Computed values

Task: estimate the r²SCAN+rVV10 result for the ligand transfer F* + HCl → Cl* + HF, which hands Cl to a top Sc atom (originally bonded to 6 F) on ScF3(100) (6-fold coordinated site) (1.62 nm² cell).
Answer: Bader charge of the reacting Sc atom at the transition state 2.27 e, Bader charge of the reacting F atom at the transition state -0.77 e, Bader charge of the reacting H atom at the transition state 0.47 e and Bader charge of the reacting Cl atom at the transition state -0.44 e